DFT results

- α-beryllium oxide, vacancy on Be's site, -2 charge state, excluding phonon scattering by free carriers, isotropic average: r2SCAN + T-matrix and Boltzmann transport (remark: this method missed its lab check on dopants that give free carriers; the defect's scattering is probably a little low; a lower structure may have been missed; this charge state may not be the stable one) lattice thermal conductivity at 300 K (1e17 defects/cm³) 353 W/(m K), lattice thermal conductivity at 300 K (1e18 defects/cm³) 349 W/(m K), lattice thermal conductivity at 300 K (1e19 defects/cm³) 312 W/(m K), lattice thermal conductivity at 300 K (1e20 defects/cm³) 178 W/(m K), lattice thermal conductivity at 300 K (1e21 defects/cm³) 64.5 W/(m K)
- 3C-SiC (F-43m), Hf on Si's site, neutral, 1e20 defects/cm³: PBEsol (partly with r2SCAN force constants) + T-matrix and Boltzmann transport (remark: the same calculation in r2SCAN missed its lab check; from a small supercell, whose images affect the defect strongly) lattice thermal conductivity at 300 K (with only the defect's mass change) 167 W/(m K), lattice thermal conductivity at 300 K (with only the defect's force-constant change) 275 W/(m K)
- diamond (carbon), substitutional Ca dopant, charge state -2, free-carrier scattering neglected: r2SCAN + T-matrix and Boltzmann transport (remark: this method missed its lab check on dopants that give free carriers) lattice thermal conductivity at 300 K (1e17 defects/cm³) 2330 W/(m K), lattice thermal conductivity at 300 K (1e18 defects/cm³) 2200 W/(m K), lattice thermal conductivity at 300 K (1e19 defects/cm³) 1490 W/(m K), lattice thermal conductivity at 300 K (1e20 defects/cm³) 462 W/(m K)
- β-gallium oxide, P on the O site, O site (CN = 3, 2 tetrahedral Ga neighbors), Q = +1, P off-site after relaxation, w/o free-carrier scattering, defect conc. 1E20/cm3, directional avg.: r2SCAN + T-matrix and Boltzmann transport (remark: this method missed its lab check on dopants that give free carriers; the defect's scattering is probably a little low) lattice thermal conductivity at 300 K (with only the defect's force-constant change) 14.9 W/(m K)
- baddeleyite-type hafnium oxide, interstitial H atom, defects of charge -1 at 1×10²⁰ cm⁻³, no scattering by free electrons or holes, mean over crystal directions: PBEsol (partly with r2SCAN force constants) + T-matrix and Boltzmann transport (remark: the same calculation in r2SCAN missed its lab check on dopants that give free carriers; the defect's scattering is probably a little low; the host's anharmonic force constants fit less well than usual) lattice thermal conductivity at 300 K (with only the defect's force-constant change, as if it had no mass) 11.5 W/(m K)
- 2H-aluminum nitride, Mo on the Al site, 1 × 10^20 defects per cm^3, each with charge +1 and 2 unpaired electrons, no scattering by free carriers, mean over crystal directions: PBEsol (partly with r2SCAN force constants) + T-matrix and Boltzmann transport (remark: the same calculation in r2SCAN missed its lab check on dopants that give free carriers; the defect's scattering is probably a little low; leaves out scattering by the defect's spin or reorientation) lattice thermal conductivity at 300 K (free paths limited by boundaries to 20 nm) 27.6 W/(m K), lattice thermal conductivity at 300 K (free paths limited by boundaries to 100 nm) 54.8 W/(m K), lattice thermal conductivity at 300 K (free paths limited by boundaries to 1000 nm) 82.5 W/(m K)
- zinc blende gallium arsenide, Fe on the Ga site, neutral charge state, spin moment 5 μB, defect density 1×10²⁰ cm⁻³: HSE06 (partly with r2SCAN force constants) + T-matrix and Boltzmann transport (remark: the same calculation in r2SCAN missed its lab check; leaves out scattering by the defect's spin or reorientation; the change in the bonds probably reaches beyond the atoms calculated) lattice thermal conductivity at 300 K (free paths limited by boundaries to 20 nm) 6.84 W/(m K), lattice thermal conductivity at 300 K (free paths limited by boundaries to 100 nm) 14.8 W/(m K), lattice thermal conductivity at 300 K (free paths limited by boundaries to 1000 nm) 27.0 W/(m K)
- zinc blende indium arsenide (F-43m, No. 216), Y on the In site, defect conc. 1E20/cm³, charge 0: PBEsol (partly with r2SCAN force constants) + T-matrix and Boltzmann transport (remark: the same calculation in r2SCAN missed its lab check; the host's gap nearly or wholly closes in this functional) lattice thermal conductivity at 300 K (free paths limited by boundaries to 20 nm) 2.62 W/(m K), lattice thermal conductivity at 300 K (free paths limited by boundaries to 100 nm) 4.71 W/(m K), lattice thermal conductivity at 300 K (free paths limited by boundaries to 1000 nm) 7.67 W/(m K)
- zinc-blende InP (F-43m), Ge on In's site, charge +1, no free-carrier scattering, 1e20 defects/cm³: HSE06 (partly with r2SCAN force constants) + T-matrix and Boltzmann transport (remark: the same calculation in r2SCAN missed its lab check on dopants that give free carriers) lattice thermal conductivity at 300 K (with only the defect's mass change) 52.7 W/(m K)
- diamond cubic silicon, substitutional Se dopant, charge state +2, free-carrier scattering neglected: r2SCAN + T-matrix and Boltzmann transport (remark: this method missed its lab check on dopants that give free carriers) lattice thermal conductivity at 300 K (1e17 defects/cm³) 165 W/(m K), lattice thermal conductivity at 300 K (1e18 defects/cm³) 162 W/(m K), lattice thermal conductivity at 300 K (1e19 defects/cm³) 142 W/(m K), lattice thermal conductivity at 300 K (1e20 defects/cm³) 87.8 W/(m K), lattice thermal conductivity at 300 K (1e21 defects/cm³) 35.3 W/(m K)
- cubic boron arsenide, Zn on the B site, charge state -1, free-carrier scattering neglected, defect concentration 1 × 10²⁰ cm⁻³: r2SCAN + T-matrix and Boltzmann transport (remark: this method missed its lab check on dopants that give free carriers) lattice thermal conductivity at 300 K (free paths limited by boundaries to 20 nm) 18.4 W/(m K), lattice thermal conductivity at 300 K (free paths limited by boundaries to 100 nm) 48.5 W/(m K), lattice thermal conductivity at 300 K (free paths limited by boundaries to 1000 nm) 94.2 W/(m K)
- c-indium oxide, Co on the In site, In position of site symmetry S6, charge state 0: PBEsol (partly with r2SCAN force constants) + T-matrix and Boltzmann transport (remark: the same calculation in r2SCAN missed its lab check) lattice thermal conductivity at 300 K (1e17 defects/cm³) 12.8 W/(m K), lattice thermal conductivity at 300 K (1e18 defects/cm³) 12.8 W/(m K), lattice thermal conductivity at 300 K (1e19 defects/cm³) 12.7 W/(m K), lattice thermal conductivity at 300 K (1e20 defects/cm³) 12.1 W/(m K), lattice thermal conductivity at 300 K (1e21 defects/cm³) 9.18 W/(m K)